Computed values

1. MoW5Nb (space group Fmm2): r2SCAN+SOC theoretical band gap 0.00 eV
2. Ca4BaTe3Se2 (space group Cm): HSE06 hybrid DFT theoretical band gap 2.35 eV
3. Ga5Al3Ca2 (space group C222): HSE06 hybrid DFT theoretical band gap 0.00 eV
4. Mo15Ta (space group Pm-3m), +1.5% biaxial strain in (001), no Poisson relaxation: r2SCAN+SOC density of states within about 0.4 eV of the Fermi level 0.574 states/eV per atom
5. AlGaAs2 (space group P-4m2): r2SCAN meta-GGA volume 22.8 Å³/atom
6. Mn2TaB4 (space group Immm): DFT (PBEsol) volume 8.6 Å³/atom
7. Al5NiTaTi (space group P4/mmm): SevenNet-0 (machine-learned potential) volume 15.4 Å³/atom
8. Sn2In3Ag4Sb (space group P3m1): SevenNet-l3i5 (machine-learned potential) elastic constant C44 13.56 GPa, Poisson's ratio (Hill average) 0.431, longitudinal speed of sound in a polycrystal 2.959 km/s, transverse speed of sound in a polycrystal 1.032 km/s, elastic Debye temperature 119.5 K
9. Al3Ga3In2Sb8 (space group P3m1): DFT (PBEsol) theoretical band gap 0.00 eV
10. AuIr5 (space group Cmmm): CHGNet 0.3.0 (machine-learned potential) volume 15.2 Å³/atom
11. Ni5Co2Fe5 (space group C2/m), sheared by +2.25% between the [010] and [001] axes: r2SCAN meta-GGA magnetic moment 1.79 μB/atom
12. AgCd2AlSe4 (space group Fmm2): HSE06 hybrid DFT theoretical band gap 1.84 eV
13. PbSn3O8 (space group Pm), +2% biaxial strain in (001), no Poisson relaxation: DFT (PBEsol) theoretical smallest direct gap 0.567 eV
14. Sn3Bi6Te11Se (space group Cm): r2SCAN+rVV10 volume 33.8 Å³/atom
15. In3PtRh2Y3 (space group P-62m): DFT (PBEsol) volume 20.8 Å³/atom
16. PdCu4In (space group F-43m): r2SCAN meta-GGA lattice constant a 6.876 Å, density 9.714 g/cm³, mean distance to the nearest neighbour 2.567 Å